Calculated properties

aqueous [Sc(C6H4O2)(OH)(H2O)3], octahedral, singlet, ligand bound by 2 phenolic O; ligand, in any protonation state: catecholate by B3LYP-D4/C-PCM with 12 explicit outer waters -> mean bond length from Sc to the ligand's phenolic O 2.080 Å, average Sc–OH bond length 2.039 Å, average Sc–O distance to the coordinated water molecules 2.209 Å, number of solute–H···OH₂ hydrogen bonds to the outer waters 6, number of hydrogen bonds accepted from outer-sphere water molecules 7